Q: What does HSE06 give for N incorporated on the O sublattice in m-hafnium(IV) oxide (charge +2, spin 1/2, on the O site with 3 Hf at a mean 2.08 Å, about C1 symmetry, nucleus: Hf with 7 O at 2.05 to 2.27 Å, 3.1 Å from the atom with the most spin) (remark: the isotropic part lacks core polarization)?
A: The ¹⁷⁷Hf isotropic hyperfine parameter a_iso is 16.9 MHz and the ¹⁷⁷Hf dipolar HFC A_dip (A∥ = A_iso + 2A_dip) is 1.55 MHz.